Simulation summary

When tetragonal TiMnCo$_{4}$Pb$_{2}$ (P4/nmm, #129) is calculated with SevenNet-0 (machine-learned potential), the formation energy is 0.09 eV/atom.

When monoclinic Mn$_{2}$Au$_{4}$Cu$_{3}$ (C2/m, #12) is calculated with DFT-PBEsol, the formation energy is -0.02 eV/atom.

We ran DFT-HSE06 on rhombohedral LaNi$_{2}$TaO$_{6}$ (R3, #146) and found that its formation energy is -2.52 eV/atom.

When hexagonal Ti$_{4}$SnC$_{2}$Se (P$\bar{6}$m2, #187) is calculated with optB86b-vdW (remark: doubtful: it includes the strain energy of another functional's geometry), the formation energy is -1.00 eV/atom.

When tetragonal Rb$_{3}$RhO$_{4}$ (I4/mmm, #139) is calculated with DFT-HSE06 (remark: doubtful: it includes the strain energy of another functional's geometry), the formation energy is -1.02 eV/atom.

We ran N12 on Co6CuAu (P2/m) and found that its formation energy is 0.18 eV/atom.

We ran r2SCAN+D3(BJ) on GaAl4P2As3 (I-4m2) and found that its formation energy is -0.60 eV/atom.

We ran DFT-PBEsol on tetragonal Sc$_{6}$AlN$_{7}$ (I4/mmm, #139) and found that its formation energy is -1.94 eV/atom.